compound & symmetry & system & theory & remark & result \\
\hline
AuAsS & Pca2$_1$ & Br incorporated on the S sublattice & r2SCAN+rVV10 with HSE06 band edges & - & unpaired-electron count n$_{unp}$ at a net charge of +1 0.00; unpaired-electron count n$_{unp}$ at a net charge of 0 1; unpaired-electron count n$_{unp}$ at a net charge of -1 0.00 \\
AgZn$_3$InS$_5$ & P1 & Zn monovacancy, 1a (0.5, 0.34, 0.01) & r2SCAN with HSE06 band edges & further charges may be stable & unpaired-electron count n$_{unp}$ at a net charge of +2 0.00; unpaired-electron count n$_{unp}$ at a net charge of 0 0.00; unpaired-electron count n$_{unp}$ at a net charge of -1 1; unpaired-electron count n$_{unp}$ at a net charge of -2 0.00 \\